Formula & Space group & Case & Method & Remark & Result \\
\hline
decomposition of the BCl adsorbate to B and Cl adatoms on ruthenium (0001) & - & - & harmonic transition-state theory on optB88-vdW//rev-vdW-DF2 & the same calculation in rev-vdW-DF2 missed its lab check on barriers & log10(kf/s⁻¹) at 200 °C 5.1; log10(kf/s⁻¹) at 300 °C 6.4; log10(kf/s⁻¹) at 400 °C 7.2; common logarithm of the rate constant of the back reaction in s⁻¹ per site, at 300 °C and unit coverages 4.7 \\
the gas-phase dissociation PtO → Pt + O & - & - & PBE0-D3(BJ)//ωB97X-D3(BJ) & not checked against measurements; includes a large, rough spin-orbit shift; a ground state's spin is unsure & bond dissociation energy at 0 K 3.92 eV \\
third transition state in the aqueous cleavage of the Si-N bond of Si(OSiH3)2(NH2)-NHSiH3 (a cluster model of silicon oxynitride) by water & - & 3 further explicit waters, in pure water, associative path; at this point: Si-N breaks & ωB97M-V/SMD//B3LYP-D4 & - & Si–N(leaving group) Wiberg bond index 0.20; net atomic charge of the silicon centre from intrinsic atomic orbitals 1.84 e; IAO atomic charge on the departing N atom -0.96 e \\
clean Ag(111) surface & - & etch step HBr(g) → Br (on 3 Ag) + H (on 3 Ag) (HBr breaking its H-Br bond), 1.15 nm² cell & transition-state theory on rev-vdW-DF2//r2SCAN+rVV10 & not checked against measurements & base-10 logarithm of the forward rate per unoccupied site in s⁻¹, from the gas at 1 Torr, 25 °C 4.6; base-10 logarithm of the forward rate per unoccupied site in s⁻¹, from the gas at 1 Torr, 250 °C 4.2; base-10 logarithm of the forward rate per unoccupied site in s⁻¹, from the gas at 1 Torr, 600 °C 4.2; lg(k/s⁻¹) at 25 °C, reactant already adsorbed 9.7; lg(k/s⁻¹) at 250 °C, reactant already adsorbed 10.8; lg(k/s⁻¹) at 600 °C, reactant already adsorbed 11.4 \\
amorphous SiO2 with 4.1 OH per nm² & - & etch step (*O)2Si(OH)2 + H2O(g) → (*O)Si(OH)3 + *OH (H2O breaking the Si-O back bond; once the site has reacted with 1 H2O), at the Si that starts bonded to O at 1.62, O at 1.63, O at 1.63 and O at 1.64 Å, whose 1.63 Å bond breaks, 1.45 nm² cell & transition-state theory on HSE06-D3(BJ)//r2SCAN+rVV10 & r2SCAN+rVV10 missed its lab check on barriers; a higher saddle may lie on the way; one patch of a glass that a learned potential made; one site of one small amorphous model; the surface is metastable, as it has a lower form & log10 of the forward rate per vacant site (s⁻¹) from the gas at a reactant partial pressure of 1 Torr and 250 °C -8.8; log10 of the forward rate per vacant site (s⁻¹) from the gas at a reactant partial pressure of 1 Torr and 600 °C -4.5; log10 of the rate constant in s⁻¹ for passage from the adsorbed state through the TS at 25 °C -16.9; log10 of the rate constant in s⁻¹ for passage from the adsorbed state through the TS at 250 °C -4.3; log10 of the rate constant in s⁻¹ for passage from the adsorbed state through the TS at 600 °C 2.3 \\
splitting of adsorbed CH₂CHCH₂ into adsorbed CH₂CHCH and one hydrogen adatom on Si-terminated CoSi₂(111) with silicon predeposited at an areal density of 16.1 atoms/nm² & - & 1.12 nm² cell & rev-vdW-DF2 & - & C-H separation at the saddle point for the dissociating bond 1.49 Å; ν_imag of the transition state (magnitude, slab frozen) 1147 cm^-1; net adsorbate charge at the transition state from Bader analysis -1.18 e; change in forward activation energy on including zero-point energy -0.21 eV \\
alpha-Al₂O₃ & R-3c & Y(Al), neutral & r2SCAN & - & off-center displacement of Y 0.32 Å \\
SiC & F-43m & Si-site N at the (111) ISF, charge +1 & r2SCAN (VASP) & - & Q_Bader(N), site nearest the fault plane -0.6 e; closest nitrogen–carbon contact at the position nearest the plane of the fault 1.674 Å; off-center displacement of N at the site closest to the fault plane 0.02 Å; Bader charge of N far from the fault -0.6 e; shortest N–C bond length far from the fault 1.682 Å; off-center displacement of N far from the fault 0.00 Å \\
amorphous InGaZnO₄ generated with a cooling rate of 270 K/ps & - & Ga atom (bonded to 4 O; 3.48 Å from the defect) at an O vacancy holding one H (charge -1; as H on metal; the missing O was bonded to 2 In and 2 Zn; nearest metals Zn at 1.8 Å, In at 2.1 Å, Zn at 2.1 Å, In at 2.4 Å and Ga at 3.3 Å) & r2SCAN & not checked against measurements; a learned potential made the glass; it may ionize in a larger cell; metals trap two of the electrons, and in HSE06 such forms are almost never as stable as charge +1; without the cell's charged background, about 0.2 eV higher per unit of positive charge; with the core hole its sign may differ & initial-state Ga 1s binding energy relative to the average for gallium in the defect-free film 0.19 eV; Ga 1s BE shift (initial state only, same atom, defective minus pristine) 0.33 eV \\
Ir₃Hf₅ & P6₃/mcm & r2SCAN structure & PBEsol + Boltzmann transport with a constant mean free path & the same calculation in r2SCAN missed its lab check; so anisotropic that a polycrystal's value can lie far from the mean & ordinary RH (B ∥ a, B → 0, 295 K) 0.964 ×10⁻¹⁰ m³/C; initial slope dρ_H/dB of the ordinary Hall resistivity at 295 K for B ∥ c (negative if electron-like) -9.13 ×10⁻¹⁰ m³/C; ordinary RH at 295 K (low-field limit, directional average, negative if electron-like) -2.40 ×10⁻¹⁰ m³/C \\
In-Ga-Zn oxide (amorphous, 4:1:1 metal atomic ratio) & - & O atom (neighbours Zn at 1.97 Å (which has 4 O), Zn at 2.08 Å (5 O), In at 2.12 Å (5 O), In at 2.21 Å (6 O)), defect-free, quenched sample 4, 1 eV broadening, energy scale calibrated to ZnO's measured peak & LAK with a full core hole on r2SCAN geometries & such values missed their lab check; a learned potential made the glass & O K-edge absorption threshold (taken at a cross-section of 0.25 Mb) 531.91 eV; normalized first moment of the O K-edge XAS spectrum over 528–548 eV 538.13 eV; O K-edge XANES peak energy (peak 1 of 2) 533.8 eV; photon energy of O K-edge absorption peak 2 of 2 538.1 eV \\
gas-phase reaction Rh(iPr-amd)(C2H4)2 → Rh(C2H4)2 + iPr-amd & - & iPr-amd: N,N'-diisopropylacetamidinato & PBE0-D3(BJ) & - & shortest Rh-N bond length to the leaving ligand in the reactant 2.085 Å; largest Rh-N separation between the centre and the leaving ligand in the reactant 2.090 Å; sum of Wiberg-Mayer bond orders to the leaving ligand 0.82; Bader fragment charge of the leaving ligand before dissociation -0.45 e; De (frozen fragment geometries) 410 kJ/mol \\
amorphous indium zinc oxide (In:Zn = 1:2 in atomic ratio) with interstitial hydrogen & - & 156-atom sample no. 6, Fermi level at the conduction band minimum, against ½H2 & HSE06 (relaxed in HSE06) & a learned potential made the glass; not checked against measurements; includes a lasting rearrangement of the glass & formation energy of a hydroxyl with two nearby trapped electrons at the most stable site in charge state -1 0.60 eV \\
wurtzite GaN & P63mc & Fe on Ga's site next to interstitial H, charge +1, spin 5/2, about C3v symmetry, nucleus: H with 1 N at 1.01 Å and 1 Fe at 2.04 Å, part of the defect, 2.04 Å from the atom with the most spin & r2SCAN on HSE06 geometries & - & isotropic hyperfine constant a of the ¹H nucleus -2.22 MHz; electron–nuclear dipolar coupling A_dip of ¹H (A∥ = A_iso + 2A_dip) 8.69 MHz; spin density integrated over the atom's Voronoi cell 0.040 electrons \\
otherwise hydrogen-terminated Si(110) surface & - & band of the Si-H stretch of SiH bonded to three Si (one mode per cell) at the reacting site before the step SbH3(g) → SbH2* + H* (at two bonded surface atoms (bare Si and bare Si)), 1.3 nm² cell & rev-vdW-DF2 & - & bond length averaged over the stretching bonds 1.506 Å \\
polar o-phase (Pca21) HfO₂ (111) film with 8 layers of metal ions and vacuum on both sides & - & polar axis c, with 4 × (O replaced by 2 F) on each face per 45 Å² cell & r2SCAN on r2SCAN+rVV10 geometries & not checked against measurements; includes the effect of the field from its faces' net charge & surface excess energy per unit area, averaged over the top and bottom surfaces and referenced to the crystal and free HF and H₂O at 0 K -0.929 J m⁻²; energy measured from bulk monoclinic (P21/c) and reservoirs of free HF and H₂O at 0 K -101.2 meV per cation; energy of the exchange reaction between the bare film and HF, evolving H₂O, per O replaced by 2 F (negative if exothermic) -1.780 eV \\
P42/nmc tetragonal HfO₂, Gd on 6.25% of cation sites, compensating O vacancies on 1.56% of O sites & - & clamped to the polar phase's (001) plane at +2% biaxial strain, in its own lowest orientation, one quasi-random Hf30Gd2O63 cell & PBEsol & not checked against measurements; the tetragonal cell is distorted, and is tetragonal only on average & shortest cell edge in the pseudocubic setting 5.078 Å; middle pseudocubic lattice parameter 5.137 Å; largest pseudocubic lattice parameter 5.352 Å \\
EtCp adsorbed on Al/Ni-terminated NiAl(110) & - & - & r2SCAN+rVV10//rev-vdW-DF2 & the same calculation in rev-vdW-DF2 missed its lab check & reaction energy of formation from gaseous CH₄ and gaseous H₂ 7.13 eV \\
In-Ga-Zn oxide (amorphous, 4:2:3 metal atomic ratio) & - & O atom (bonded to 1 In, 1 Ga and 2 Zn; 2.95 Å from the defect) at an O vacancy holding one H (charge +1; as H on metal; the missing O was bonded to 2 In and 1 Ga; nearest metals Ga at 1.7 Å, In at 2.2 Å, In at 2.3 Å, Zn at 2.7 Å and Zn at 3.5 Å) & LAK on r2SCAN geometries & such values missed their lab check; a learned potential made the glass; the sign means little, as η is near 1 & C_Q(¹⁷O) -3.77 MHz \\
vacant N site near the boundary between non-crystalline Al₂O₃ and non-crystalline Si₃N₄ & - & 0.2 Å into the amorphous Si3N4 from interface 2, at a site bonded to 2 Al + 2 Si & TASK & one site in one model; the defect moves or rebonds away from this site; includes a wider rearrangement of the stack; not converged with the cell's size; the same calculation in HSE06 missed its lab check & (+3/0) charge transition level above the a-Si₃N₄ VBM 1.48 eV \\
Sc-doped monoclinic Hf₀.₅Zr₀.₅O₂ (P21/c) with Sc on 12.5% of cation sites and charge-compensating vacancies on 3.12% of O sites & - & clamped to the polar phase's (111) plane at +2% biaxial strain, in its own lowest orientation, one quasi-random Hf14Zr14Sc4O62 cell & r2SCAN+rVV10 & not checked against measurements & shortest cell edge in the pseudocubic setting 4.973 Å; middle pseudocubic lattice parameter 5.111 Å; largest pseudocubic lattice parameter 5.313 Å \\
H₂O + Si(OH)(GeH₃)(SiH₃)₂ → Si(OH)₂(GeH₃)(SiH₃) + SiH₄ (in water) & - & undissociated molecules at 1 mol/L in pure water, no explicit solvent & LC-ωPBE-D3(BJ)/SMD//B3LYP-D4 & checked against only a few measurements & Gibbs free energy of reaction at 25 °C -86.8 kJ/mol \\
gas-phase dissociative electron attachment e⁻ + StBu → tBu⁻ + S & - & parent molecule: tert-butanethiyl radical & ωB97M-V//ωB97X-D3(BJ) & not checked against measurements & thermochemical reaction threshold ΔE(0 K) 3.12 eV \\
neutral O atom interacting with a neutral Fe atom in vacuum & - & lowest electronic state found, relative to the separate atoms & scalar-relativistic CCSD(T) & not checked against measurements & potential energy of interaction with the atoms 0.9 Å apart 35.18 eV; potential energy of interaction with the atoms 1 Å apart 19.17 eV; potential energy of interaction with the atoms 1.1 Å apart 9.410 eV; potential energy of interaction with the atoms 1.2 Å apart 3.385 eV; potential energy of interaction with the atoms 1.3 Å apart -0.498 eV; potential energy of interaction with the atoms 1.4 Å apart -2.543 eV \\
second intermediate in the aqueous cleavage of the Si-Si bond of SiH2(OH)-SiH2SiH3 (a cluster model of silicon) by HF2⁻ & - & 3 further explicit waters, etchant at 1 mol/L, associative path; at this point: with the bond broken and a new group on the center & B3LYP-D4/C-PCM & - & Si–Si distance to the leaving group 4.717 Å; Si–F bond distance (new bond) 1.630 Å; angle subtended at the central atom by the added group and the leaving group 145 degrees \\
Si-terminated TiSi(210) (lattice constants b < c < a) with adsorbed CCHC & - & - & rev-vdW-DF2 & - & d_min(C–Ti), adsorbate C to surface Ti 2.01 Å; d_min(C–Si), adsorbate C to surface Si 2.00 Å; C–C bond length in the adsorbate 1.42 Å; length of the C–H bond in the adsorbed state 1.10 Å \\
reaction of the F⁻ anion with the silicon nitride model compound Si(OH)₃-NH₂ to break the Si–N bond under aqueous conditions & - & 3 further explicit waters, etchant at 1 mol/L, associative path & DLPNO-CCSD(T)/CBS//B3LYP-D4 plus ωB97M-V/SMD solvation & this method missed its lab check & Gibbs free energy of the reactant complex relative to the separated reactants at 25 °C 21.1 kJ/mol; Gibbs energy of activation Δ‡G for TS1 measured from the isolated reactants (formation of the Si-F bond, 25 °C) 41.2 kJ/mol; ΔG(INT1, adduct) at 25 °C relative to separated reactants 31.0 kJ/mol; Gibbs free energy change from the isolated reactants to the second transition state (hydrogen transfer) at 25 °C 46.9 kJ/mol; ΔG of the second intermediate vs. separated reactants (adduct, 25 °C) 28.3 kJ/mol; relative Gibbs energy of the third transition state (hydrogen transfer, 25 °C, separated reactants = 0) 32.9 kJ/mol \\
beta-Ga₂O₃ & - & Oᵢ–Al(Ga) pair, charge -1, spin 1/2, on the Ga site with 6 O at a mean 2.00 Å, about C1 symmetry, nucleus: Ga with 5 O at 1.87 to 2.00 Å, 2.0 Å from the atom with the most spin & DD-PBE0 on HSE06 geometries & this charge is never the stable one & ⁶⁹Ga quadrupole coupling constant -17.7 MHz; spin density integrated over the atom's Voronoi cell -0.009 electrons \\
gas-phase dissociation SiMe2(OEt) → SiMe2 + OEt & - & - & ωB97M-V//ωB97X-D3(BJ) & not checked against measurements; a structure keeps a stray imaginary mode & bond dissociation energy at 0 K 3.57 eV \\
4-formula-unit SrTiO₃ perovskite supercell with 1 Mg substituted for Sr & - & stress-free, space group Pm & DD-PBE0 on r2SCAN+rVV10 geometries & not checked against measurements & calculated E_gap 3.98 eV \\
bond breaking in a free CdI molecule to give neutral Cd and I atoms & - & - & r2SCAN-D4//ωB97X-D3(BJ) & not checked against measurements & bond dissociation energy at 0 K 1.20 eV \\
β-Si3N4 & P63/m & Fe on Si's site, charge -2, 4 unpaired electrons, no free-carrier scattering, 1e20 defects/cm³, averaged over directions & HSE06 (partly with r2SCAN force constants) + T-matrix and Boltzmann transport & the same calculation in r2SCAN missed its lab check on dopants that give free carriers; the defect's scattering is probably a little low; leaves out scattering by the defect's spin or reorientation; may not be converged in the phonon mesh; this method makes the pure crystal's conductivity far too high; a defect's relative effect may be much too large & κL reduction at 300 K 65 % \\